amorphous Si₃N₄ surface with 4.3 NH₂ nm⁻² and 4.3 NH nm⁻², reaction [C2H3O2]* + Hf(OtBu)4 → OtBu* + [C2H3O2]Hf(OtBu)3 (Hf(OtBu)4 = tetrakis(tert-butoxo)hafnium) at a full inhibitor layer of acetic acid (bound by AcOH + NH2* → C2H3O2* + NH3; 4.3 per nm²), less one molecule per cell,, cell footprint 1.16 nm², gas pressure set to 10 Pa / transition-state theory on ωB97M-V//r2SCAN+rVV10 (remark: not checked against measurements; an unconfirmed saddle; crowded by its periodic images; its edge-sharing tetrahedra may be unusually reactive; one patch of a glass that a learned potential made; the slab has a lower form; with estimated vibrations) / log10(net TOF / s⁻¹) at 150 °C, without competing reactions -28.7 / log10(net TOF / s⁻¹) at 250 °C, without competing reactions -24.7 / log10(net TOF / s⁻¹) at 350 °C, without competing reactions -21.9
Si(100)-(2×1) saturated with coadsorbed NH₂ and H (one of each per dimer, NH₂ in a same-side arrangement along the row), etch step (*Si)2(*SiH)Si(NH2) + HF(g) → (*Si)2(*SiH)SiF + NH3(g) (HF replacing NH2), in-plane cell area of 1.18 nm² / r2SCAN+rVV10 (remark: its k-points omit Γ, so the gap may be too wide) / slab HOMO energy vs. vacuum before the reaction step -4.54 eV / lowest unoccupied level of the slab relative to the vacuum level before reaction -3.02 eV / E_HOMO − E_vac of the slab (after the step, any gaseous product desorbed) -4.74 eV / E_LUMO − E_vac of the slab (after the step, any gaseous product desorbed) -3.20 eV